According to r2SCAN meta-GGA, ordered Mg<sub>0.5</sub>Zn<sub>0.5</sub>S (R3m) has an elastic tensor component C<sub>11</sub> of 111 GPa, an elastic tensor component C<sub>12</sub> of 49.0 GPa, an elastic tensor component C<sub>13</sub> of 42.0 GPa, an elastic tensor component C<sub>33</sub> of 122 GPa, an elastic tensor component C<sub>44</sub> of 21.5 GPa and an elastic tensor component C<sub>14</sub> of -10.1 GPa.

At the r²SCAN and PBEsol+U level, As1 F1 Ni1 (P2<sub>1</sub>) shows an elastic tensor component C<sub>46</sub> of -3.9 GPa.

According to r2SCAN meta-GGA, In1 Mg2 N4 P1 (Pmn2<sub>1</sub>) has an elastic tensor component C<sub>44</sub> of 78.2 GPa, an elastic tensor component C<sub>55</sub> of 81.4 GPa and an elastic tensor component C<sub>66</sub> of 74.3 GPa.

At the r²SCAN+rVV10 and r²SCAN level, Ga2 Se2 Te1 (I4<sub>1</sub>md) shows an elastic tensor component C<sub>11</sub> of 63.5 GPa, an elastic tensor component C<sub>12</sub> of 14.2 GPa, an elastic tensor component C<sub>13</sub> of 12.9 GPa, an elastic tensor component C<sub>33</sub> of 48.2 GPa, an elastic tensor component C<sub>44</sub> of 21.5 GPa and an elastic tensor component C<sub>66</sub> of 13.3 GPa.

According to r²SCAN+rVV10 and r²SCAN, Ga2 Te5 (Cc) has an elastic tensor component C<sub>11</sub> of 69.1 GPa, an elastic tensor component C<sub>12</sub> of 16.1 GPa, an elastic tensor component C<sub>13</sub> of 10.1 GPa, an elastic tensor component C<sub>22</sub> of 32.4 GPa, an elastic tensor component C<sub>23</sub> of 8.5 GPa and an elastic tensor component C<sub>33</sub> of 28.3 GPa.

According to r²SCAN+U and HSE06, Fe1 Mg2 Nb1 O6 (R3) has an elastic tensor component C<sub>11</sub> of 311 GPa, an elastic tensor component C<sub>12</sub> of 130 GPa, an elastic tensor component C<sub>13</sub> of 99.2 GPa, an elastic tensor component C<sub>33</sub> of 274 GPa, an elastic tensor component C<sub>44</sub> of 75.3 GPa and an elastic tensor component C<sub>14</sub> of 17.2 GPa.

At the r2SCAN meta-GGA level, Ba1 Ga1 La1 O4 (P2<sub>1</sub>2<sub>1</sub>2<sub>1</sub>) shows an elastic tensor component C<sub>44</sub> of 48.9 GPa, an elastic tensor component C<sub>55</sub> of 59.9 GPa and an elastic tensor component C<sub>66</sub> of 32.6 GPa.

At the r2SCAN meta-GGA level, As1 Ga3 O7 (R3m) shows an elastic tensor component C<sub>11</sub> of 234 GPa, an elastic tensor component C<sub>12</sub> of 105 GPa, an elastic tensor component C<sub>13</sub> of 127 GPa, an elastic tensor component C<sub>33</sub> of 272 GPa, an elastic tensor component C<sub>44</sub> of 70.8 GPa and an elastic tensor component C<sub>14</sub> of -4.8 GPa.

At the r²SCAN+rVV10 and r²SCAN level, Ba1 Ge1 Se4 Zn1 (Ama2) shows an elastic tensor component C<sub>44</sub> of 20.6 GPa, an elastic tensor component C<sub>55</sub> of 12.9 GPa and an elastic tensor component C<sub>66</sub> of 15.2 GPa.

According to r²SCAN+U and HSE06, BaFeSi4O10 (P21212) has an elastic tensor component C<sub>44</sub> of 29.8 GPa, an elastic tensor component C<sub>55</sub> of 14.6 GPa and an elastic tensor component C<sub>66</sub> of 52.3 GPa.

According to r2SCAN meta-GGA, H2 K1 O3 P1 S1 (Cm) has an elastic tensor component C<sub>46</sub> of -1.9 GPa.

According to r2SCAN meta-GGA, HgBeS2 (I-42d) has an elastic tensor component C<sub>11</sub> of 114 GPa, an elastic tensor component C<sub>12</sub> of 64.1 GPa, an elastic tensor component C<sub>13</sub> of 60.5 GPa, an elastic tensor component C<sub>33</sub> of 95.1 GPa, an elastic tensor component C<sub>44</sub> of 44.5 GPa and an elastic tensor component C<sub>66</sub> of 50.0 GPa.